Simulation summary

Q: What does HSE06 give for Pt on Zn's site in Zn4SeS3 (P-43m) (an ordered alloy)?
A: The minimum Pt–S interatomic distance in charge state -2 is 2.34 angstrom and the platinum displacement from the lattice site in the -2 charge state is 0.83 angstrom.

Task: estimate the HSE06-D3(BJ)//r²SCAN+rVV10 with a ωB97M-V cluster correction result for the etch step (*N)2Si(OH)2 + H2O(g) + H2O(g) → (*N)Si(OH)3 + *NH + H2O(g) (H2O breaking the Si-N back bond, with a second H2O as the proton's relay; once the site has reacted with 1 H2O; the site also has a dative bond to *NH2) on β-Si3N4(0001) with 6.0 NH2 and 6.0 NH per nm² (1.50 nm² cell) (remark: not checked against measurements).
Answer: simultaneous adsorption energy of both reactant molecules (below zero when bound) -1.10 eV

Task: estimate the rev-vdW-DF2 result for Ru(CO)4 adsorbate on RuSi(110) in the CsCl structure, terminated by both Ru and Si, carrying 14.4 preadsorbed Si per nm² (in-plane cell area 0.97 nm²) (remark: an adsorbed state may be short-lived).
Answer: nearest-neighbour Ru_ads–Si_surf distance 2.44 angstrom, nearest-neighbour C_ads–Si_surf distance 2.08 angstrom, longest Ru-C bond length in the adsorbate 2.14 angstrom and longest C-O bond length in the adsorbate 1.20 angstrom

Q: What does HSE06 on r²SCAN geometries give for an In atom (with a share of the trapped electrons; neighbours O at 2.05, 2.13, 2.14 and 2.35 Å; nearest metal Ga at 3.27 Å; 1.92 Å from the defect) at an O vacancy (charge 0; the missing O was bonded to 2 In and 1 Ga; nearest metals In at 1.9 Å, In at 2.1 Å, Ga at 2.2 Å, In at 3.6 Å and In at 3.6 Å) in a-InGaO (In:Ga = 2:1) (remark: such values missed their lab check, which had only other elements; a learned potential made the glass; it may ionize in a larger cell)?
A: The nuclear quadrupole interaction constant C_Q(¹¹⁵In) is -113 MHz and the electric field gradient asymmetry parameter is 0.34.